Computed values

According to PBEsol on HSE06 geometries, the complex formed by a Cl atom occupying an O lattice site and a Ta atom occupying a Zr lattice site in monoclinic ZrO2 (charge +1, spin 1/2, on the O site with 3 Zr at a mean 2.09 Å, about C1 symmetry, nucleus: Zr with 7 O at 2.04 to 2.32 Å, 4.0 Å from the atom with the most spin) (remark: hardly checked against measurements for such a metal; the isotropic part lacks core polarization) has a ⁹¹Zr dipolar hyperfine term T (A∥ = a_iso + 2T) of 1.31 MHz.